compound & space group & case & functional & remark & result & observed \\
\hline
Cd3S2Se & P3m1, No. 156 & Ga_Cd defect (site 5 of 6), 1 in 18 & DFT (PBE) & doubtful: the moment doesn't fit the electron count, so bands are partly filled on this k-mesh & net magnetic moment of the simulation cell (spin only) 0.555 μ_B; maximum site-projected spin moment 0.091 μ_B & - \\
NbTiO4(1 0 0) slab & I-4m2, No. 119 & 7.9 Å film & SevenNet-0 (machine-learned potential) & - & surface energy σ 0.62 J/m^2 & - \\
GaAlN2 & R-3m, No. 166 & - & DFT (PBEsol) & - & lattice parameter a 2.924 Å; cell length c 14.33 Å; volumetric mass density 5.856 g/cm^3; nearest-neighbor distance averaged over all atoms 2.054 Å; Ga–neighbour distance averaged over the 6 closest atoms 2.096 Å & - \\
Zn2SeTe(11-20) slab & P3m1, No. 156 & 4.1 Å film & DFT-LDA & - & electron affinity 2.96 eV & - \\
Cd2PI(11-20) slab & P3m1, No. 156 & 8.7 Å film & r2SCAN meta-GGA & - & electron affinity 3.77 eV & - \\
WAl12(0 0 1) slab & Im-3, No. 204 & 7.6 Å film & DFT (PBE) & - & nearest-neighbor distance averaged over all atoms 2.689 Å; film thickness measured between the outermost atomic centers 6.334 Å; minimum atomic pair distance r_min 2.655 Å & - \\
SrHfO3 & Imma, No. 74 & - & DFT (PBE) & - & volumetric mass density 7.504 g/cm^3; nearest-neighbor distance averaged over all atoms 2.177 Å; lattice parameter a 5.824 Å; b 8.183 Å; cell length c 5.834 Å; Hf–neighbour distance averaged over the 6 closest atoms 2.088 Å & SrHfO3 (orthorhombic perovskite, Pnma): density = 7.6 g/cm³ \\
Ce2TeI2 & R-3m, No. 166 & isolated sheet, 2 layers & LDA (VWN) & - & N(E) within ~0.2 eV of E_F 3.394 states/eV per atom; spin polarization near the Fermi level 83.49 %; maximum site-projected spin moment 1.018 μ_B & - \\
In2TeSe & R3m & sheet, 3 layers & r2SCAN+D3(BJ) & - & nearest-neighbor distance averaged over all atoms 2.742 Å; thickness t measured between outermost atomic centres 22.77 Å; average spacing between adjacent layers 8.674 Å & - \\
NbNiAl2 & I-4m2, No. 119 & - & r2SCAN meta-GGA & - & N(E) within ~0.2 eV of E_F 0.818 states/eV per atom; mean Fermi velocity ⟨v_F⟩ 3.085 10⁵ m/s & - \\
VPd3Ni2SiGe2 & Pm, No. 6 & - & SevenNet-l3i5 (machine-learned potential) & - & V/N 13.9 Å3/atom & - \\
hcp La(10-10) slab & P63/mmc, No. 194 & 15.9 Å film & PET-OMat-S (machine-learned potential) & - & surface energy σ 0.63 J/m^2 & - \\
SnPtS3Se & Pm & - & PBE+D3(BJ) & - & lowest optical phonon frequency at Γ (imaginary shown as negative) 97.71 cm⁻¹ & - \\
InAl5As6 & P-3m1, No. 164 & V_As^{0} defect (site 3 of 3), 36-atom cell & DFT (PBE) & - & N(E) within ~0.4 eV of E_F 0.255 states/eV per atom & - \\
Mg2Ag3In3 & P-6m2 & - & DFT (PBE) & - & lattice parameter a 6.368 Å; cell length c 4.777 Å & - \\
theta-TaN & - & - & DFT (PBE) & - & formation energy from the elements -1.13 eV/atom & TaN (B35 type, P6/mmm): formation enthalpy = -59 kcal/mol (298 K) \\